Computed values

[r2SCAN] Mg2ZnCl6 [I-42d], species: H2O: energy released on H2O uptake = 0.92 eV per molecule, H2O mass uptake (step 1) = 11.0 %